First-principles data

Task: estimate the r2SCAN+rVV10 result for a surface Zn atom (bonded to 4 O; 1.3 Å below the adsorbate-free surface's top heavy atom; one of 3 alike) beside reacted AlMe3 (split into C2H6Al (on O) and CH3 (on Zn)) on hydroxylated wurtzite ZnO(0001), with 5.6 bridging OH per nm² (coverage 0.92 per nm²) (remark: the slab has an unscreened polarization field; other products may be lower).
Answer: d_min(Zn–O) 1.97 angstrom and longest Zn–O bond length 1.99 angstrom